{"formula": "orthorhombic Ti4Mo2Si5", "sg": "Ibam", "xc": "DFT (r2SCAN)", "imaginary part of the interband dielectric function at 3 eV": 16, "imaginary part of the interband dielectric function at 5 eV": 11}
{"formula": "monoclinic AgZnAl2", "sg": "C2/m", "xc": "DFT (r2SCAN)", "average Ag Bader charge [e]": -0.97, "average Zn Bader charge [e]": -0.44, "average Al Bader charge [e]": 0.71}
{"formula": "cubic MgNi2Sb", "sg": "Fm-3m", "xc": "DFT (r2SCAN)", "average Mg Bader charge [e]": 1.61, "average Ni Bader charge [e]": -0.59, "average Sb Bader charge [e]": -0.43}
{"formula": "monoclinic K2CaZrSe4", "sg": "P2/m", "xc": "r²SCAN + spin-orbit coupling", "energy separation of the spin-split valence bands [meV]": 0.00, "spin-splitting coefficient αVB [eV Å]": 0.00, "conduction band spin-splitting energy [meV]": 0.00, "SOC-induced spin-splitting parameter α (conduction band) [eV Å]": 0.00}